Within r2SCAN+rVV10, a freestanding ZrO2 membrane with (111) faces and 2 cation layers, derived from the polar oIII polymorph (Pca2_1) (polar axis along c, 4 H2O adsorbed on each surface per 46 Å² cell) (remark: not checked against measurements) is found to have a ⟨d_bond⟩ in cation layer 1 from the P+ face of 2.131 Å and a ⟨d_bond⟩ in cation layer 2 from the P+ face of 2.139 Å. Within r2SCAN+rVV10, a freestanding Hf0.5Zr0.5O2 membrane with (011) faces and 4 cation layers, derived from the polar oIII polymorph (Pca2_1) (c-axis polarization, alternating hafnium and zirconium planes, uncovered surfaces) (remark: not checked against measurements; it may have no barrier to the lower form; only metastable) is found to have a ⟨d_bond⟩ in cation layer 1 from the P+ face of 2.042 Å, a ⟨d_bond⟩ in cation layer 2 from the P+ face of 2.116 Å, a ⟨d_bond⟩ in cation layer 3 from the P+ face of 2.121 Å and a ⟨d_bond⟩ in cation layer 4 from the P+ face of 2.084 Å. a t-HfO2 (001) slab in vacuum (P42/nmc, 6 cation layers) (indices w.r.t. 3.6×3.6×5.2 Å cell, O swapped for 2 F on both sides, 2× per side per 25 Å²) was studied in r2SCAN+rVV10 (remark: not checked against measurements; it may have no barrier to the lower form; only metastable), where its bond length averaged over cation layer 1 as counted from each of the two surfaces equals 2.075 Å, its bond length averaged over cation layer 2 as counted from each of the two surfaces equals 2.152 Å and its bond length averaged over cation layer 3 as counted from each of the two surfaces equals 2.150 Å.